Computed values

At the harmonic transition-state theory on optB88-vdW//rev-vdW-DF2 level, MoOCl4* → MoOCl3* + Cl* on Mo(321) already carrying 7.2 × 10¹⁴ CH3/cm² (1.11 nm² of surface per periodic cell) (remark: the same calculation in rev-vdW-DF2 missed its lab check on clean surfaces' barriers; the saddle has no imaginary mode on a rigid slab; the layer rearranges into a higher form than its reference, and a lower one may exist; the search may have missed a lower arrangement of the layer; any barrier to entering the layer is left out; may be too fast, as any rise to the separated fragments isn't counted) shows a log10 of the reaction probability per collision from the gas (300 °C, if the layer doesn't block it) of 0.0. At the harmonic transition-state theory on optB88-vdW//rev-vdW-DF2 level, the reaction N2H4* → 2 NH2* on Ru(10-15) precovered with 1.8 (EtCp) per nm² (1.69 nm² of surface per periodic cell) (remark: the same calculation in rev-vdW-DF2 missed its lab check on clean surfaces' barriers; any barrier to entering the layer is left out) shows a log10 of the reaction probability per collision from the gas (300 °C, if the layer doesn't block it) of 0.0.